DFT results

When K2Te (Fm-3m) is calculated with PBE, the static dielectric constant is 6.
We ran PBEsol on AlCuO$_{6}$Ti$_{2}$ (R3) (-2.25% biaxial strain in the (0001) plane) (remark: doubtful) and found that its static dielectric constant is 26.
When ClISr (F$\bar{4}$3m) is calculated with PBEsol, the static dielectric constant is 11.
We ran PBE on ordered CdS$_{0.75}$Se$_{0.25}$ (P3m1) (remark: doubtful) and found that its static dielectric constant is 11.
We ran PBEsol on LaLuO$_{3}$ (P$\bar{3}$m1) and found that its static dielectric constant is 27. Experiment gives LaLuO3 (perovskite, Pnma) a static permittivity of 22 (single crystal).
When Li2ClBr (P3m1) (+2% biaxial strain in the (0001) plane) is calculated with revPBE+D3(BJ), the static dielectric constant is 5.
When wurtzite MgTe (-4.5% biaxial strain in the (0001) plane) is calculated with PBEsol, the static dielectric constant is 8. As measured, unstrained MgTe (β, wurtzite, P63mc) has a static permittivity of 6.1.
When ordered Sc$_{0.5}$Al$_{0.5}$N (C2/m) is calculated with PBE, the static dielectric constant is 22.